rhombohedral CaGa₁₂Ir₆ in #166 by r2SCAN meta-GGA => 450 nm reflectance 47 %, 550 nm reflectance 47 %, 633 nm reflectance 48 %, 650 nm reflectance 48 %
tetragonal Ga₂MnRh in #123 by r2SCAN meta-GGA => 450 nm reflectance 57 %, 550 nm reflectance 55 %, 633 nm reflectance 55 %, 650 nm reflectance 56 %
C14 Be₂Fe in #194 by r2SCAN meta-GGA => 450 nm reflectance 54 %, 550 nm reflectance 56 %, 633 nm reflectance 57 %, 650 nm reflectance 58 %
orthorhombic Ag₃Ga₈In₃ in #71 by r2SCAN meta-GGA => 450 nm reflectance 81 %, 550 nm reflectance 81 %, 633 nm reflectance 81 %, 650 nm reflectance 81 %
trigonal Bi₂Li₃Nd in #164 by r2SCAN meta-GGA => 450 nm reflectance 44 %, 550 nm reflectance 39 %, 633 nm reflectance 44 %, 650 nm reflectance 45 %
rhombohedral CoV₃Zr₂ in #166 by r2SCAN meta-GGA => 450 nm reflectance 55 %, 550 nm reflectance 61 %, 633 nm reflectance 63 %, 650 nm reflectance 64 %
monoclinic SSb₂Te₃Y₆ in #12 by r²SCAN+rVV10 => 450 nm reflectance 30 %, 550 nm reflectance 26 %, 633 nm reflectance 25 %, 650 nm reflectance 25 %
tetragonal FeHf₂Zn in #123 by r2SCAN meta-GGA => 450 nm reflectance 50 %, 550 nm reflectance 49 %, 633 nm reflectance 49 %, 650 nm reflectance 49 %
cubic FeHfIrTi in #216 by r2SCAN meta-GGA => 450 nm reflectance 50 %, 550 nm reflectance 54 %, 633 nm reflectance 57 %, 650 nm reflectance 56 %
monoclinic Br₃La₆Os₂Pt in #12 by r²SCAN+rVV10 => 450 nm reflectance 37 %, 550 nm reflectance 32 %, 633 nm reflectance 35 %, 650 nm reflectance 35 %
monoclinic GeLa₄PSe₂ in #10 by r²SCAN+rVV10 => 450 nm reflectance 31 %, 550 nm reflectance 26 %, 633 nm reflectance 27 %, 650 nm reflectance 27 %
triclinic Cu₃Pt₅ in #1 by r2SCAN meta-GGA => 450 nm reflectance 64 %, 550 nm reflectance 69 %, 633 nm reflectance 72 %, 650 nm reflectance 72 %
orthorhombic Al₄BaSr₂ in #71 by r2SCAN meta-GGA => 450 nm reflectance 41 %, 550 nm reflectance 40 %, 633 nm reflectance 45 %, 650 nm reflectance 48 %
tetragonal Ag₃Ba₂PtSn₄ in #115 by r2SCAN meta-GGA => 450 nm reflectance 44 %, 550 nm reflectance 42 %, 633 nm reflectance 58 %, 650 nm reflectance 59 %
Sr2MgAg4Ge3 in P-4m2 by r2SCAN meta-GGA => 450 nm reflectance 40 %, 550 nm reflectance 54 %, 633 nm reflectance 59 %, 650 nm reflectance 60 %
tetragonal Al₂Nb₂Ta in #127 by r2SCAN meta-GGA => 450 nm reflectance 48 %, 550 nm reflectance 48 %, 633 nm reflectance 48 %, 650 nm reflectance 49 %